Q: What does LDA give for rhombohedral S (R-3) (+1.5% biaxial strain in the (0001) plane)?
A: The hole effective mass (harmonic mean over directions) is 1.855 m_0, the strain-induced change in total energy is 1.373 meV per atom and the average in-plane stress (σxx + σyy)/2 (tensile > 0) is 0.778 GPa.